DFT results

Si DB with three O nearest neighbours near the interface of SiO$_2$/4H-SiC, polar faces, 4.6 Å into the amorphous SiO2 from interface 1, the Si face, (0001), of 4H-SiC against SiO2, total charge 0, reaction: Si-H + H′2 → Si-H′ + HH′ | r²SCAN (remark: one path at one site in one model; the same calculation in HSE06 missed its lab check) | forward barrier 2.81 eV | reverse barrier 2.78 eV | reaction energy (final less initial state) 0.03 eV